trigonal Y2MnFeCl2 (space group P3m1) by r2SCAN+rVV10 -> real permittivity ε′ at 633 nm 6.2, imaginary part of the dielectric function at 633 nm 8.2
Sr4Co3C5 (space group P-1) by r²SCAN -> largest sphere-integrated spin magnetic moment 1.58 Bohr magnetons
orthorhombic BaNi2Zn3 (space group Cmcm) by r²SCAN -> mean Bader charge on barium atoms 1.14 e, mean Bader charge on nickel atoms -0.43 e, mean Bader charge on zinc atoms -0.09 e
hexagonal Dy3FeGaS7 (space group P63) by r²SCAN -> magnetic ordering temperature in the mean-field approximation with 4f moments omitted 309 K, paramagnetic Curie temperature θp with 4f moments omitted -315 K, energy span of the magnon dispersion 41 meV, maximum magnon velocity 19 km/s
tetragonal Sr2CoCuN (space group P4/mmm) by r²SCAN -> largest sphere-integrated spin magnetic moment 1.25 Bohr magnetons
trigonal Cs6Mn3Cl14 (space group P3) by r2SCAN+U+rVV10 -> electron occupation of the 5p subshell per cesium atom 6.0, occupied Cs 5p band center relative to the valence band maximum -6.65 eV, electron occupation of the 3d subshell per manganese atom 5.1, occupied Mn 3d band center relative to the valence band maximum -2.95 eV, electron occupation of the 3p subshell per chlorine atom 5.6, occupied Cl 3p band center relative to the valence band maximum -1.88 eV
hexagonal PtAg3 (space group P-6m2) by r²SCAN -> mean atoms-in-molecules (AIM) basin volume for Pt 17.8 Å³, mean atoms-in-molecules (AIM) basin volume for Ag 16.1 Å³
orthorhombic La2Rh2Sn (space group Immm) by r²SCAN -> EFG Vzz (La) 7.37 ×10²¹ V/m², ηQ(La) 0.28, La quadrupolar coupling magnitude 36.7 MHz, max. NQR freq. (La) 7.81 MHz, EFG Vzz (Rh) 12.2 ×10²¹ V/m², ηQ(Rh) 0.41